1. In4Se3S2 (C2/m): PBEsol θD from the mean sound velocity 238.0 K
2. monoclinic Ag3Tl2BiO6 (C2/m): MACE-MPA-0 (machine-learned potential) θD from the mean sound velocity 206.4 K
3. In2SnTe2S3 (P1): r2SCAN θD from the mean sound velocity 143.6 K
4. tetragonal Ca2SrTi2O7 (I4/mmm): PBEsol θD from the mean sound velocity 679.6 K
5. orthorhombic LaWO4 (Cmmm): PBEsol θD from the mean sound velocity 356.1 K
6. monoclinic GaAl2N2P (Cm): PBEsol θD from the mean sound velocity 640.1 K
7. W2IrRu (P4/mmm): r2SCAN θD from the mean sound velocity 406.2 K
8. rhombohedral Y2InAlS6 (R3): PBEsol θD from the mean sound velocity 284.8 K
9. monoclinic Al6AsPS4 (C2/m): PBEsol θD from the mean sound velocity 446.5 K
10. trigonal MgZn5S4Se2 (P3m1): PBEsol θD from the mean sound velocity 309.6 K
11. orthorhombic In3P2As (C222): PET-OMAD-S (machine-learned potential) θD from the mean sound velocity 269.2 K
12. monoclinic CaMg3H4N4 (P2): AM05 θD from the mean sound velocity 535.2 K
13. orthorhombic AuBiOSe (Cmme): LDA θD from the mean sound velocity 208.6 K
14. tetragonal Ir2NiGa (P4/mmm): r2SCAN θD from the mean sound velocity 349.2 K
15. orthorhombic HfNbV2C4 (Cmmm): PBEsol θD from the mean sound velocity 745.2 K
16. chalcopyrite ZnSiN2: LDA θD from the mean sound velocity 762.4 K
17. rhombohedral BaSr2Sc3Sn3H3 (R32): PBEsol θD from the mean sound velocity 275.0 K
18. Ti2MoAl5 (Pmmm): PBEsol θD from the mean sound velocity 540.6 K
19. Ir2CuZn (P4mm): PBEsol θD from the mean sound velocity 351.7 K
20. rhombohedral BaPtH2 (R-3m): PBEsol (remark: doubtful: it relaxed to a cell whose proportions differ from the given one's by over 8%) θD from the mean sound velocity 155.4 K
21. rhombohedral Cs2K2ZnBi2 (R-3m): LDA θD from the mean sound velocity 113.2 K
22. monoclinic Sr4ZnCdP2As2 (Pm): MACE-MPA-0 (machine-learned potential) θD from the mean sound velocity 209.7 K
23. hexagonal LaPdSn (P6_3/mmc): PBEsol θD from the mean sound velocity 222.6 K
24. tetragonal TiRhAl2 (P4/mmm): PBEsol θD from the mean sound velocity 506.6 K